Simulation summary

InGaZnO₄ (amorphous), O atom (bonded to 2 Ga and 1 Zn; 1.89 Å from the defect) at interstitial H (charge +1; as a hydroxyl; nearest metals Zn at 2.4 Å, Zn at 2.5 Å, Zn at 2.5 Å, In at 2.7 Å and Ga at 2.9 Å)
functional: LAK on r2SCAN geometries
remark: such values missed their lab check; a learned potential made the glass
¹⁷O quadrupole coupling constant (C_Q): 3.34 MHz

CaF₂ surface with (111) orientation, reaction Ca(hfac)* + F* → Ca vacancy + CaF(hfac)(g) at a top Ca atom (originally bonded to 7 F), surface area of 1.52 nm² per cell
functional: RPBE//r2SCAN+rVV10
remark: not checked against measurements
E_des of the etch product: 2.98 eV

the reaction C2H2* → CHC* + H* on Si-terminated PtSi(011) (axes b < a < c)
functional: harmonic transition-state theory on r2SCAN+rVV10//rev-vdW-DF2
remark: the same calculation in rev-vdW-DF2 missed its lab check on barriers
log₁₀ of the forward rate constant kf (s⁻¹) at 200 °C: -9.2
log₁₀ of the forward rate constant kf (s⁻¹) at 300 °C: -5.0
log₁₀ of the forward rate constant kf (s⁻¹) at 400 °C: -2.1
log10 of the reverse reaction rate per site in s⁻¹ at unit coverages and 300 °C: -2.0
log₁₀ of the surface reaction probability per collision from the gas phase at 300 °C: -0.2

the gas-phase ion-pair formation e⁻ + BaF → Ba⁺ + F⁻ + e⁻
functional: ωB97M-V//ωB97X-D3(BJ)
remark: not checked against measurements
thermodynamic threshold energy at 0 K: 7.78 eV